Computed values

DFT-r2SCAN predicts that polar orthorhombic (Pca21) ZrO2 with Ce on 25% of the cation sites (stress-free, one quasi-random Zr24Ce8O64 cell, single domain, axis 1 the long one and 3 along the polarization as counted from fluorite) (remark: not checked against measurements; the polar phase is strongly distorted; functionals disagree widely) has a piezoelectric modulus d33 of -1.1 pm/V and an effective piezoelectric coefficient d33,f of a clamped film along c of -2.02 pm/V.
DFT-PBEsol predicts that the anatase polymorph of TiO2 with substitution of 2 Ti by Y and 2 O by Cl in every 8 formula units (energetically preferred among sampled configurations, mechanically free) (remark: the same calculation in r2SCAN+rVV10 missed its lab check; functionals give different forms of the anatase cell; these methods wrongly put other TiO2 phases below rutile) has a relative phase energy E − E(rutile) of -7.7 meV per formula unit.
PBE0-D3(BJ)//ωB97X-D3(BJ) gives electron-impact ion-pair formation from gas-phase Ir(CO)2 producing Ir(CO)⁻ and CO⁺ (remark: not checked against measurements; includes a large, rough spin-orbit shift) a 0 K thermochemical threshold energy of 14.97 eV.
PBE0-D3(BJ)/SMD//B3LYP-D4 predicts that the aqueous cleavage of the B-O bond of B(OH)2-OSi(OH)3 (a cluster model of borosilicate glass) by F⁻ (3 further explicit waters, etchant at 1 mol/L, associative path) (remark: this method missed its lab check) has a maximum Gibbs energy rise from the reactants or any minimum to a later transition state at 25 °C of 65.1 kJ mol⁻¹ and a log10(k_Eyring/s⁻¹) per bond at 25 °C with 1 mol/L etchant of 1.4.
RPBE on r2SCAN geometries predicts that vacancy-mediated Cu diffusion in hafnium(IV) carbide (Fm-3m) (substitutional on the C site, paired with V_C) (remark: not checked against measurements; activation energies built on it missed their lab check) has an activation energy for migration in three dimensions of 3.22 eV and an E_saddle,max (solute hops) − E_min (solute–vacancy pair) of 1.64 eV.
DFT (LDA) predicts that an antiparallel bilayer of SnS2 in AbC AcB stacking (under a vertical pressure of 4 GPa, sites lettered from the bottom, anions in capitals) (remark: not checked against measurements) has a perpendicular distance between facing atomic planes of neighbouring layers of 2.400 Å, a dipole potential step (upper vacuum relative to lower vacuum) of 74.4 mV, an in-plane rigid-layer mode frequency of 37.2 cm⁻¹, a layer-breathing mode (LBM) frequency for rigid layers of 59.2 cm⁻¹ and a change in average atomic-site electrostatic potential from the bottom layer to the top layer of 74.8 mV.
r2SCAN+rVV10 predicts that the reaction AlMe2(OiPr) → AlC4H10O* + CH3* (AlMe2(OiPr) = isopropoxodimethylaluminium) at a full inhibitor layer of (dimethylamino)trimethylsilane (bound by SiMe3(NMe2) → SiC5H14N* + ½ H2; 2.0 per nm²), less one molecule per cell, on bare tungsten(110) (slab cell with a surface area of 1.48 nm²) (remark: not checked against measurements) has a reaction energy from the separated reactants to the adsorbed products of -3.05 eV.
optB88-vdW//rev-vdW-DF2 gives the reaction SiBrI3* → SiBrI2* + I* on Si-terminated tetragonal WSi2(112) (remark: the same calculation in rev-vdW-DF2 missed its lab check; an adsorbate has partly split) an ETS − EIS, with the adsorbed reactant as initial state of 0.05 eV.
DFT-r2SCAN gives Zn segregant at the N-terminated Cu(111)/TiN(111) coincidence interface (substitutional at the most loosely packed Cu site, 0.66 nm² per solute, 4:3 supercell matching, rotation 30°, in-plane strain in TiN of -2.4% and -2.4%) (remark: not checked against measurements; an idealized interface, with no sites tried inside the TiN) an E_seg vs. substitutional solute in bulk Cu (E_seg < 0: segregation favored) of 0.00 eV.
LAK + Boltzmann transport with a constant mean free path gives MoSi2-type Ti2Pd (I4/mmm) (at the r2SCAN equilibrium geometry) (remark: not checked against measurements) an orbital magnetoresistance with the field perpendicular to the current (three-axis average, field × mean free path = 100 T nm) of 0.52 %, an orbital magnetoresistance with the field perpendicular to the current (three-axis average, field × mean free path = 1000 T nm) of 19 %, a longitudinal orbital MR (three-axis average, field × mean free path = 100 T nm) of 0.29 % and a longitudinal orbital MR (three-axis average, field × mean free path = 1000 T nm) of 9.9 %.
a collision-limit estimate on ωB97M-V//PBE0-D3(BJ) gives the gas-phase reaction [Al(SiMe3)3]2 → 2 Al(SiMe3)3 (remark: not checked against measurements) a log10 of the upper limit to the high-pressure-limit rate constant (s⁻¹) at 200 °C of 10.3 and a log10 of the upper limit to the high-pressure-limit rate constant (s⁻¹) at 300 °C of 12.7.
HSE06 (partly with r2SCAN force constants) + T-matrix and Boltzmann transport gives Zr at the In position in bixbyite diindium trioxide (In position of site symmetry C2, defect charge +1, defect density 1E20/cm³, electron-phonon scattering not included) (remark: the same calculation in r2SCAN missed its lab check on dopants that give free carriers) an average phonon-defect scattering rate at 0.5 THz due to the mass difference only of 0.00062 ns⁻¹, an average phonon-defect scattering rate at 1 THz due to the mass difference only of 0.0098 ns⁻¹, an average phonon-defect scattering rate at 1.5 THz due to the mass difference only of 0.051 ns⁻¹, an average phonon-defect scattering rate at 2 THz due to the mass difference only of 0.18 ns⁻¹, an average phonon-defect scattering rate at 3 THz due to the mass difference only of 1.2 ns⁻¹ and an average phonon-defect scattering rate at 4 THz due to the mass difference only of 5.3 ns⁻¹.